Computed values

ωB97X-D3(BJ) gives gaseous Ru(dmbd)(CO)2⁺ (doublet, cation of: dicarbonyl(2,3-dimethylbutadiene)ruthenium) a Hirshfeld charge of the ruthenium atom of 0.39 e, a Hirshfeld charge on the 2,3-dimethylbutadiene ligand of 0.43 e, a q_Hirshfeld per CO ligand of 0.09 e, a Hirshfeld spin population on the Ru atom of 0.96, a Hirshfeld spin population on the 2,3-dimethylbutadiene ligand of 0.02 and a Hirshfeld spin population ρs of each carbonyl of 0.01.

ωB97X-D3(BJ) predicts that gaseous Ru(allyl)(CO)2⁺ (singlet, cation of: (allyl)dicarbonylruthenium) has a Hirshfeld charge of the ruthenium atom of 0.53 e, an allyl ligand charge (Hirshfeld) of 0.25 e, an algebraically smallest Hirshfeld charge of an individual carbon monoxide ligand of 0.10 e and a maximum Hirshfeld partial charge among the CO ligands of 0.12 e.

ωB97X-D3(BJ) predicts that gaseous Ru(iPrCp)⁻ (triplet, anion of: (isopropylcyclopentadienyl)ruthenium) (remark: a ground state's spin is unsure) has a Hirshfeld charge of the ruthenium atom of -0.35 e, a Hirshfeld charge on the isopropylcyclopentadienyl ligand of -0.65 e, a Hirshfeld spin population on the Ru atom of 1.75 and a Hirshfeld spin population on the isopropylcyclopentadienyl ligand of 0.25.

ωB97X-D3(BJ) predicts that gaseous RuO2Cl2 (name: dichlorodioxoruthenium) has a Hirshfeld charge of the ruthenium atom of 0.78 e, a charge on each oxygen atom by Hirshfeld partitioning of -0.24 e and a charge on each chlorine atom by Hirshfeld partitioning of -0.15 e.